Calculations on tricarbonyl(trimethylenemethane)ruthenium adsorbed on a full inhibitor layer of trimethoxy(propyl)silane (bound by Si(nPr)(OMe)3 + H* → SiC5H13O2* + CH4O; 1.6 per nm²), less one molecule per cell, on a-Ta2O5 with a surface OH coverage of 4.7 per nm² (cell footprint 1.27 nm²) with HSE06-D3(BJ)//r2SCAN+rVV10 (remark: not checked against measurements; one patch of a glass that a learned potential made; the slab has a lower form) yield an adsorption energy of the intact molecule, negative when bound of -0.79 eV. Calculations on MoO2Cl2 adsorbed on a full inhibitor layer of (dimethylamino)trimethylsilane (bound by SiMe3(NMe2) → SiC5H14N* + ½ H2; 2.0 per nm²), less one molecule per cell, on bare cobalt(0001) (cell footprint 1.47 nm²) with r2SCAN+rVV10 (remark: not checked against measurements) yield an adsorption energy of the intact molecule, negative when bound of -2.83 eV.